tetragonal Al₅HfMg₂ (space group I4/mmm, No. 139) by DFT-r2SCAN → hafnium 5d density of states at the Fermi energy per eV per hafnium atom 0.57, aluminum 3p density of states at the Fermi energy per eV per aluminum atom 0.25